LaCuO₃ [R3̄c, rhombohedral], biaxially strained by -0.5% in the (101̄0) plane by DFT (LDA) -> density of states N(E) averaged over approximately E_F ± 0.2 eV 0.260 states/eV per atom, elastic strain energy 0.429 meV/atom, mean biaxial stress (tension positive) -1.249 GPa
CsBeAs [P6̄m2, hexagonal] by DFT-PBEsol (remark: doubtful) -> one-third of the trace of the high-frequency dielectric tensor 7.788, long-wavelength refractive index n_∞ averaged over polarisation directions 2.791
CdI2-type hafnium disulfide, biaxially strained by -0.75% in the (0001) plane by rev-vdW-DF2 -> lowest optical-branch frequency at the BZ center (negative for an imaginary mode) 149.6 1/cm, average lattice thermal conductivity at 300 K 13.09 W/mK, phonon thermal conductivity perpendicular to the c-axis at 300 K 18.27 W/mK, c-axis component of the lattice thermal conductivity tensor at 300 K 2.727 W/mK, lattice thermal conductivity (κ_xx + κ_yy + κ_zz)/3 at 300 K with one isotope per element 13.19 W/mK
TiNb₃S₈ [R3m, rhombohedral] by rVV10 -> B_0 49 GPa